First-principles data

- EtI adsorbed on amorphous SiO2 with 2.1 OSiMe3 and 2.1 OH per nm², coverage 0.69 per nm², intact: ωB97M-V//r2SCAN+rVV10 (remark: not checked against measurements; distant slab atoms move, so it may depend on the cell's size; one small patch, and a learned potential made the glass; the surface is metastable, as it has a lower form) ΔE_ads (negative means binding) -0.53 eV
- CH3F on the silicon-terminated (021) surface of C49-phase TiSi2 (lattice parameters a < c < b): RPBE//rev-vdW-DF2 (remark: the same calculation in rev-vdW-DF2 missed its lab check) binding energy to the surface (negative if bound) 0.05 eV, formation energy taking CH4(g), HF(g) and H2(g) as reference states 1.25 eV
- SiF2 adsorbed on H-terminated Si(111), with one H on each top Si atom, non-dissociative adsorption, θ = 0.87 nm⁻²: HSE06-D3//r2SCAN+rVV10 (remark: not checked against measurements) ΔE_ads (negative means binding) -0.35 eV
- HF adsorbed on Cl-terminated Ge(111), with one Cl on each top Ge atom, non-dissociative adsorption, θ = 0.80 nm⁻²: RPBE-D3//r2SCAN+rVV10 (remark: not checked against measurements) ΔE_ads (negative means binding) -0.14 eV
- AlH3(NMe3) adsorbed on bare Ru(0001), coverage 0.99 per nm², intact: vdW-DF2 (remark: the same calculation in r2SCAN+rVV10 missed its lab check) ΔE_ads (negative means binding) -2.80 eV
- TiCl4 adsorbed on the hydroxylated (1-102) surface of α-Al2O3 carrying 4.1 terminal and 4.1 bridging OH per nm², non-dissociative adsorption, θ = 0.82 nm⁻²: r2SCAN+rVV10 (remark: not checked against measurements; a bond of the surface opens) ΔE_ads (negative means binding) -2.59 eV
- SiCl2 adsorbed on Rh(211): RPBE//rev-vdW-DF2 (remark: the same calculation in rev-vdW-DF2 missed its lab check; some starts fell apart, so it may be short-lived) binding energy to the surface (negative if bound) -2.81 eV, formation energy taking HCl(g), SiH4(g) and H2(g) as reference states -2.89 eV
- MoO2Cl2 adsorbed on bare Si0.5Ge0.5(100), with buckled dimers (p(2×2)), coverage 0.82 per nm², intact: rev-vdW-DF2//r2SCAN+rVV10 (remark: the same calculation in r2SCAN+rVV10 missed its lab check; one random arrangement of the alloy; at best metastable, as a reacted form is lower in r2SCAN+rVV10) ΔE_ads (negative means binding) -1.91 eV
- atomic I on Co(0001): optB88-vdW//rev-vdW-DF2 (remark: the same calculation in rev-vdW-DF2 missed its lab check) binding energy to the surface (negative if bound) -3.20 eV, E_f (vs. HI(g), H2(g)) -2.12 eV
- 1,2,4-triazole adsorbed on bare TiN(100), non-dissociative adsorption, θ = 0.86 nm⁻²: r2SCAN+rVV10 (remark: this method missed its lab check) ΔE_ads (negative means binding) -1.14 eV
- SiMe3Cl adsorbed on θ-TaN(0001), with a full layer of NH in the places of the next N, non-dissociative adsorption, θ = 1.12 nm⁻²: r2SCAN+rVV10 (remark: not checked against measurements; an idealized termination) ΔE_ads (negative means binding) -0.49 eV
- H2S on a suspended single layer of WSe2, non-dissociative adsorption, θ = 0.66 nm⁻²: RPA@PBEsol//r2SCAN+rVV10 (remark: not checked against measurements) ΔE_ads (negative means binding) -0.12 eV
- ZnMe2 adsorbed on bare wurtzite ZnO(10-10), non-dissociative adsorption, θ = 0.75 nm⁻²: rev-vdW-DF2//r2SCAN+rVV10 (remark: not checked against measurements; at best metastable, as a reacted form is lower in r2SCAN+rVV10) ΔE_ads (negative means binding) -1.00 eV
- EtOH adsorbed on bare Ir(111), coverage 0.98 per nm², intact: r2SCAN+rVV10 (remark: this method missed its lab check) ΔE_ads (negative means binding) -0.94 eV
- MoO2Cl2 on 4H-SiC(0001) terminated by one OH group per surface Si atom, non-dissociative adsorption, θ = 1.02 nm⁻²: HSE06-D3//r2SCAN+rVV10 (remark: not checked against measurements; an idealized termination) ΔE_ads (negative means binding) -0.52 eV
- SiHCl3 adsorbed on hydroxylated anatase TiO2(001), with 4.7 terminal OH per nm², coverage 0.78 per nm², intact: ωB97M-V//r2SCAN+rVV10 (remark: not checked against measurements; distant slab atoms move, so it may depend on the cell's size; the real surface's reconstruction is left out) ΔE_ads (negative means binding) -0.86 eV